nickel(II) selenide(0001) slab in #176, 3.7 Å thick layer / r2SCAN+rVV10 / surface energy γ 0.51 J/m²
Ca1 Ge1 Pt1 Si2(100) slab in #107, 8.5 Å thick layer / PBEsol / surface energy γ 0.99 J/m²
N2 Ta1 Y1(10-10) slab in #166, 4.6 Å thick layer / PBEsol / surface energy γ 2.46 J/m²
Al3 Rh1 S6(11-20) slab in #148, 12.0 Å thick layer / PBEsol / surface energy γ 0.74 J/m²
Au1 Ba1 O2(110) slab in #12, 20.6 Å thick layer / r2SCAN / surface energy γ 1.16 J/m²
dithallium tritelluride(010) slab in #15, 9.7 Å thick layer / r2SCAN / surface energy γ 0.22 J/m²
nickel metasilicate(001) slab in #15, 7.3 Å thick layer / r2SCAN+rVV10 (remark: doubtful: the cells may differ in a second way, such as a distortion that only some of them made, so their differences needn't come from the stated change) / surface energy γ 1.56 J/m²
Cd3ZnSTe3 in R3m, (11-20) surface, 8.8 Å film / optPBE-vdW (remark: doubtful: it includes the strain energy of another functional's geometry) / surface energy γ 0.30 J/m²